Task: estimate the MACE-MPA-0 (machine-learned potential) result for SnCd$_{2}$ZnO$_{4}$ (tin cadmium zinc oxide) (Imma).
Answer: frequency of the lowest Γ-point optical mode (negative values denote imaginary frequencies) -118.5 cm⁻¹

Task: estimate the GGA-PBEsol result for BaCa2Mg6Sb6 (P-31m).
Answer: ΔH$_{f}$ -0.73 eV atom⁻¹

Q: What does GGA-PBEsol give for Bf-titanium monoboride?
A: The bulk modulus is 218 GPa.

Task: estimate the r²SCAN result for intermetallic PdZn$_{2}$ (Fm$\bar{3}$m).
Answer: calculated density 7.755 g cm⁻³, average nearest-neighbor distance 2.545 angstrom, lattice parameter a 5.879 angstrom and Zn-site bond length averaged over the 4 nearest neighbours 2.545 angstrom

Task: estimate the GGA-PBEsol result for intermetallic SrIrZn$_{2}$ (R3m) ((0001)-plane biaxial strain: -4.5%, cell clamped out of plane) (remark: without LO-TO splitting).
Answer: highest phonon wavenumber at q = 0 (without LO–TO splitting) 290 cm⁻¹

Task: estimate the HSE result for Ba$_{3}$Sb$_{2}$ (tribarium diantimonide) (P$\bar{3}$m1) (in the Ba$_{3}$Bi$_{2}$ lattice).
Answer: calculated direct band gap 1.233 eV

Q: What does GGA-PBEsol give for ordered K$_{0.5}$Rb$_{1.5}$GeAs$_{2}$ (Cm) (remark: doubtful)?
A: The effective mass of electrons is 0.97 mₑ.

Q: What does MN15-L give for K2MnCl4Br2 (I4/mmm)?
A: The magnetization M is 0.33 Bohr magnetons per atom.